Simulation summary

According to r2SCAN+rVV10, a Cl atom (bonded to Zr; one of 3 alike) of intact adsorbed ZrCl4 on a-Al2O3 (7.2 OH/nm²) (surface concentration Γ = 0.90 nm⁻²) (remark: one small patch, and a learned potential made the glass; the surface is metastable, as it has a lower form; a bond of the surface opens) has a length of the Cl–Zr bond of 2.38 Å and a Δz above the uppermost heavy atom of the adsorbate-free surface of 2.4 Å.